First-principles data

CaF2 (space group #225), Sn atom occupying a Ca lattice site | r2SCAN with HSE06 band edges (remark: a further charge may be stable) | maximum stable charge state: 2 e | minimum stable charge q_min: -4 e
nucleophilic cleavage of the Ge–O bond in GeH3-OH by aqueous F⁻, 3 additional explicit water molecules, 1 M etchant, associative mechanism | LC-ωPBE-D3(BJ)/SMD//B3LYP-D4 (remark: this method missed its lab check) | Gibbs free energy of the reactant complex relative to the separated reactants at 25 °C: 31.1 kJ/mol | ΔG of the adduct intermediate with respect to the separate reactants at 25 °C: 45.4 kJ/mol | G(product complex) − G(separated reactants) at 25 °C: 45.7 kJ/mol
Ge (space group #227), copper interstitial at the Lomer edge dislocation, Burgers vector 1/2⟨110⟩, line along ⟨110⟩, glide plane (001), core structure: 5/7 ring, one defect per 16.1 Å of line | HSE06 on r2SCAN geometries (remark: the same calculation in r2SCAN missed its lab check in Si; an electronic state is unsure; the crystal between the cell's cores is strongly sheared) | dislocation binding energy of the defect with charge +1, positive if attractive: 0.37 eV
amorphous oxide with a metal composition of In:Ga:Zn = 2:1:1, O atom (bonded to 3 In and 1 Zn; to 2 In and 1 Zn without the defect; 3.61 Å from the defect) at interstitial H (charge -1; as a hydroxyl; nearest metals Ga at 2.4 Å, In at 2.7 Å, In at 2.7 Å, In at 2.8 Å and In at 2.8 Å) | HSE06 on r2SCAN geometries (remark: such values missed their lab check; a learned potential made the glass; metals trap two of the electrons, and in HSE06 such forms are almost never as stable as charge +1) | ¹⁷O C_Q: 3.87 MHz
Pt(111)/w-AlN(0001)/Pt(111) capacitor in short circuit, 10-cation-layer monodomain film, abrupt interfaces, face-centered cubic platinum strained to match, polarization pointing from the first layer to the last | r2SCAN+rVV10 (remark: not checked against measurements; an electrode reconstructed) | out-of-plane polar cation–anion displacement δz in cation plane 1: 0.51 Å | out-of-plane polar cation–anion displacement δz in cation plane 2: 0.59 Å | out-of-plane polar cation–anion displacement δz in cation plane 3: 0.59 Å | out-of-plane polar cation–anion displacement δz in cation plane 4: 0.59 Å | out-of-plane polar cation–anion displacement δz in cation plane 5: 0.59 Å | out-of-plane polar cation–anion displacement δz in cation plane 6: 0.59 Å
breaking of the Ge-O bond of GeH3-OH with HF as the aqueous etchant, 3 additional explicit water molecules, 1 M etchant, associative mechanism | LC-ωPBE-D3(BJ)/SMD//B3LYP-D4 (remark: this method missed its lab check) | Gibbs free energy of the reactant complex relative to the separated reactants at 25 °C: 16.5 kJ/mol | ΔG(INT1, adduct) at 25 °C relative to separated reactants: 64.7 kJ/mol | relative free energy at 25 °C of the adduct formed as the second intermediate, with the sum of the isolated reactants set to zero: 11.4 kJ/mol | G(product complex) − G(separated reactants) at 25 °C: 12.4 kJ/mol
reaction Al(N(CH3)2)2* → Al(N(CH3)2)* + N(CH3)2* on Al-terminated RuAl(100) | rev-vdW-DF2 (remark: this method missed its lab check) | activation barrier relative to the adsorbed reactant: 0.94 eV
reaction 2 Ni(dmap)2(g) + 2 Si2Cl6(g) → Ni2Si(s) + 4 CH3N(CH3)CH2C(CH3)O(g) + 3 SiCl4(g) + 2 H2(g), dmap: 1-dimethylamino-2-propoxide | RPBE//rev-vdW-DF2 (remark: this method missed its lab check, putting depositions too far uphill) | reaction energy without zero-point or thermal corrections: -1.45 eV | Gibbs free energy of reaction at 200 °C and 1 bar partial pressure of each gas: -6.47 eV | Gibbs free energy of reaction at 300 °C and 1 bar partial pressure of each gas: -7.37 eV | Gibbs free energy of reaction at 400 °C and 1 bar partial pressure of each gas: -8.26 eV